Cu3 K1 Ni1 O6 (R-3m), double counting: following, kelvin: 600 | PBEsol+DMFT at 600 K | magnetic-ion share of the DMFT DOS at the gap edge where that share is smaller (0 if gapless or if a wide band sets the gap) 0.0 %